formula & space group & case & theory & density of states within about 0.4 eV of the Fermi level [states/eV per atom] & net spin moment of the cell [μB] & largest spin moment on one atom [μB] \\
\hline
CrMnSb2 & Pnnm & V substituting for Cr, 25% V & BLYP & 0.697 & 20.64 & 2.893 \\